1. a shorted capacitor of polar (Pca21) Hf0.5Zr0.5O2 (001) between Mo(110) electrodes, 8 cation planes thick, ordered alloy, bcc Mo strained to fit the film, abrupt single-domain model, polarization counted from cubic fluorite, with 1/2 O removed for each outermost cation at its top interface, polarized away from the top interface: PBEsol on r²SCAN+rVV10 geometries (remark: not checked against measurements; includes any change in the interface's reconstruction) reduction energy of the stoichiometric interface (relative to O₂ at 0 K, uncorrected) 4.21 eV per O removed
2. CoSi₂(001)/Pca2_1-Hf₀.₅Zr₀.₅O₂(001)/CoSi₂(001) junction in short circuit with Si termination of both electrodes, 8 cation planes thick, ordered alloy, fluorite-type CoSi2 strained to fit the film, abrupt single-domain model, polarization counted from cubic fluorite, with 1 O removed for each outermost cation at its top interface, polarized away from the top interface: RPBE on r²SCAN+rVV10 geometries (remark: not checked against measurements; the electrode is strained by up to 5.1%; includes any change in the interface's reconstruction) reduction energy of the stoichiometric interface (relative to O₂ at 0 K, uncorrected) 3.23 eV per O removed
3. a shorted capacitor of polar (Pca21) Hf0.5Zr0.5O2 (001) between Ti-ended TiN(111) electrodes, 8 cation planes thick, ordered alloy, rock-salt TiN strained to fit the film, abrupt single-domain model, polarization counted from cubic fluorite, with 1 O removed for each outermost cation at its top interface, polarized toward the top interface: spin-polarized r²SCAN+rVV10 on geometries relaxed without spin (remark: not checked against measurements; an energy is sensitive to spin; the reference film became distorted at an interface; includes any change in the interface's reconstruction) reduction energy of the stoichiometric interface (relative to O₂ at 0 K, uncorrected) 5.70 eV per O removed